Simulation summary

Task: estimate the ωB97M-V with measured sublimation enthalpies result for the reaction Rh(C2H4)2Cp(g) + 5 NH3(g) → Rh(s) + 2 C2H4(g) + 5 HCN(g) + 15/2 H2(g) (remark: this method missed its lab check).
Answer: reaction enthalpy ΔH at T = 298 K 8.24 eV

Task: estimate the r2SCAN+rVV10 result for the band of the antisymmetric Si-O stretch of O bonded to two Si (one mode per cell) at the reacting site before the step O-H* + O-Si(nPr)Cl2* → (O)2Si(nPr)Cl* + HCl (earlier: Si(nPr)Cl3 binds at O-H and loses Cl as HCl) on amorphous SiO2 with a surface OH density of 4.1 nm⁻² (lateral cell size 1.5 nm²) (remark: not checked against measurements; one small patch, and a learned potential made the glass).
Answer: infrared band strength per cell for out-of-plane polarisation 230 km/mol

Task: estimate the r2SCAN+rVV10 on rescaled r2SCAN geometries result for the bound Cl–vacancy pair, with the vacancy on the Nb site, in niobium mononitride (NbN) (P-6m2, #187) (Cl coordinated by 6 N and 8 Nb, vacancy formation energy included, Cl referenced to Cl2 gas and removed Nb to elemental Nb) (remark: not checked against measurements).
Answer: solution energy E_sol excluding zero-point energy 6.76 eV and solution energy including r2SCAN zero-point energy 6.79 eV

Task: estimate the rev-vdW-DF2 result for H loss from cyclo[CH2CH2CH2CH2CH]* to the surface, giving cyclo[CH2CH2CH2CHCH]* + H*, on Ir(100).
Answer: length of the breaking C-H bond in the transition state 1.47 Å, magnitude of the TS imaginary frequency with the slab atoms held fixed 770 cm-1, total net Bader charge of the adsorbed species in the TS geometry 0.02 e and ΔZPE‡ (forward) -0.08 eV